Simulation summary

Within HSE, SnCl₂F (space group I4/mmm) is found to have a calculated energy gap of 2.27 eV.
Zr₂PtS₆ (space group P3̄m1) was studied in r2SCAN+rVV10, where its reciprocal of the direction-averaged inverse hole effective mass equals 1.062 m0.
Within GGA-PBEsol, NiVO₄ (space group C2/m) (remark: doubtful) is found to have a ΔE_f of -1.68 eV/atom.
TiNb₃S₄Se₄ (space group P3m1) (at p = 4.5 GPa) was studied in rVV10, where its volume per atom equals 19.8 Å3/atom.
Pb₆CdS₇ (space group I4/mmm) (-0.5% equibiaxial strain in (001)) was studied in AM05, where its calculated energy gap equals 0.73 eV.
Pt₂Ni₃B₂ (space group C2/m) (at p = 4.5 GPa) was studied in LDA (VWN), where its calculated energy gap equals 0.00 eV.
Within BEEF-vdW, ZrTaNi₂Ge₄ (space group P4mm) is found to have a volume per atom of 15.8 Å3/atom.
CoNi5Cu4 (space group P4/mmm) was studied in vdW-DF-C09, where its net magnetic moment μ equals 0.30 μ_B/atom.
Mn₈Ge (space group I4/mmm) (+1.6% equibiaxial strain in (001)) was studied in MS-PBEl, where its calculated energy gap equals 0.00 eV.
Within HSE, PdCoNi₂Ge₂ (space group P6̄m2) is found to have a DOS within ~0.2 eV of E_F of 0.435 states/eV per atom.
Within r²SCAN, Co₂LiSi (space group Fm3̄m) is found to have a volume per atom of 9.9 Å3/atom.
CuMnS₂ (space group P6₃/mmc) (at the lattice parameters of CuCoS₂) was studied in r²SCAN, where its calculated energy gap equals 0.00 eV.
Within BLYP, Ni4Cu3In3 (space group P2/m) is found to have a ΔE_f of 0.13 eV/atom.
Within HSE06+D3, C₄H₄FN₃O (space group P2₁/c) is found to have a minimum first-shell coordination distance d_min of C of 1.080 Å and a longest C–neighbour distance in the first coordination sphere of 1.420 Å.
Within GGA-PBEsol, ordered Hf₀.₄Ti₀.₆N (space group I4/mmm) is found to have a ΔE_f of -1.93 eV/atom.
Nb₄InGaC₂ (space group P6̄m2) (-0.8% equibiaxial strain in (0001)) was studied in GGA-PBEsol, where its volume per atom equals 14.6 Å3/atom.
Within GGA-PBEsol, wolframite-type magnesium tungstate (under uniaxial strain of -0.75% in the [100] direction) is found to have a static relative permittivity of 13.6. In experiments on unstrained MgWO4 (P2/c), the static permittivity is 18 (298 K, component eps11, 5-500 kHz).
Ir₄CoAl₅ (space group P4/mmm) was studied in DFT-LDA, where its DOS within ~0.2 eV of E_F equals 0.253 states/eV per atom and its largest single-site spin moment (m_max) equals 0.000 Bohr magnetons.
Within r²SCAN, Ta2Co2SiGe (space group Pm) is found to have a ρ_calc of 11.35 g/cm^3, a mean NN distance of 2.384 Å, a lattice parameter along the a axis of 4.153 Å, a b-axis lattice constant of 3.347 Å, a unit-cell parameter c of 6.224 Å and a conventional unit-cell parameter β of 101.0 degrees.
Pb2Bi2S5 (space group P3m1) (P3m1 order with 21% unlike pairs) was studied in r2SCAN+rVV10 (remark: doubtful: it includes the strain energy of another functional's geometry), where its total energy with respect to the P3̄m1 configuration with 29% unlike-atom pairs equals 76.26 meV per atom.
α-Ti (space group P63/mmc) was studied in r²SCAN, where its DOS within ~0.2 eV of E_F equals 0.938 states/eV per atom and its average Fermi velocity equals 2.910 10⁵ m/s.
Within r²SCAN, ScZn₃AlO₆ (space group R3m) is found to have a reciprocal of the direction-averaged inverse hole effective mass of 1.190 m0.
Within HSE, Cu4LiAl (space group C2/m) (+2% uniaxial strain along [001], other dimensions held) is found to have a DOS within ~0.2 eV of E_F of 0.243 states/eV per atom.
Within r2SCAN+rVV10, TiNi₆Ge₆ (space group P6/mmm) (remark: doubtful: it includes the strain energy of another functional's geometry) is found to have a ΔE_f of -0.32 eV/atom.